compound; space group; system; method; result
LaPdSb₂; -; (100) slab, ~9 Å thick, outermost Sb replaced by Bi; HSE06; density of states N(E) averaged over approximately E_F ± 0.2 eV 0.498 states/eV per atom
Y3Pd2Al7; R-3m; -; PBEsol; enthalpy of formation -0.72 eV/atom
massicot (plumbous oxide); -; iridium atom occupying a lead lattice site, 1 of 16 replaced; r2SCAN+rVV10; substitution energy 3.74 eV
Zr₂NiAl₈; P4/mmm; neutral zirconium-on-aluminum antisite (site 2 of 3), 44-atom simulation cell; r²SCAN; "mean radial shift ⟨Δr⟩ of the defect's first neighbours (negative if inward) 0.012 angstrom; largest displacement of a host atom 0.100 angstrom"
Ti6CoS2; P31m; neutral S vacancy, 27-atom cell; r2SCAN+rVV10; density of states N(E) averaged over approximately E_F ± 0.4 eV 0.860 states/eV per atom
Ca₅Cu₂Cd; Fmmm; aluminum atom occupying a cadmium lattice site, 1 of 4 replaced; HSE06; substitution energy 0.25 eV
BaMgAuZn(112̄0) slab; R3m; 4.7-Å-thick slab; HSE12s+SOC; electron work function 2.52 eV
YPtPdIn; F-43m; (110) surface, 7.1 Å film; HSEsol; density of states N(E) averaged over approximately E_F ± 0.2 eV 0.497 states/eV per atom